Calculated properties

According to DFT (PBEsol), Al4Ag3LiBa2 (P-4m2) has a volume of 22.9 Å3/atom.
According to hybrid DFT (HSE06), Au3Zr (Pmmn) has a theoretical bandgap energy of 0.00 eV.
At the rMGGAC level, TaNbCo4 (P-3m1) shows a DOS near EF (about ±0.4 eV) of 1.039 states/eV per atom, an electron spin polarization in an energy window around EF of -17.90 % and a largest local magnetic moment (spin contribution) of 1.882 Bohr magnetons.
At the PBEsol+SOC level, Ga2Pd2U (I4/mmm) shows a total magnetic moment per atom of 0.00 μB/atom.
At the DFT (PBEsol) level, VHfTi2N4 (R3m) (-1.5% biaxial strain in the (0001) plane) shows a theoretical bandgap energy of 0.00 eV.
According to EAM (force field), PdTi (P4/nmm) has a bulk modulus of 136 GPa.
According to BLYP+D3, CClN (I4mm) (at 3 GPa) has an orientationally averaged effective hole mass (harmonic average) of 1.229 m_0.
At the PET-OMAD-S (machine-learned potential) level, Sn2ZrHfAs2 (P4mm) shows a volume of 21.1 Å3/atom.
According to PET-OMat-S (machine-learned potential), MoTa2O8 (Cmm2) has a volume of 14.1 Å3/atom.
At the hybrid DFT (HSE06) level, Ni6Fe6CoMn3 (I4mm) (-1.5% uniaxial strain along [001]) shows a DOS near EF (about ±0.4 eV) of 0.285 states/eV per atom, an electron spin polarization in an energy window around EF of -35.65 % and a largest local magnetic moment (spin contribution) of 3.783 Bohr magnetons.
At the DFT (r2SCAN) level, GaAl5N5As (P1) (+1.2% biaxial strain in the (001) plane) shows an orientationally averaged effective hole mass (harmonic average) of 0.749 m_0, an energy relative to the unstrained structure of 3.232 meV atom⁻¹ and a mean in-plane stress (negative in compression) of 3.509 GPa.
According to DFT (PBEsol), CaC2 (I4/mmm) (at 6 GPa) has a relative volume variation of -8.145 %.